Simulation summary

We ran r2SCAN+rVV10 on the reaction Sn-O + H2O → Sn-OH + H-O of one molecule with one Sn-O bond in ZnSnO3 glass (at one 2.15 Å bond picked for a low transition state, with the attacked Sn bonded to 6 O, and the leaving O to 2 Sn and 1 Zn at angles of 102° and 103° to the bond, with the molecule beside it, before it reacts) (remark: a learned potential made the glass; other bonds change too) and found that its distance from the attacked Sn to the leaving O is 2.10 Å, its distance from the attacked Sn to the molecule's O is 2.06 Å, its distance from the molecule's O to the transferred H is 1.03 Å and its distance from the leaving O to the transferred H is 2.31 Å.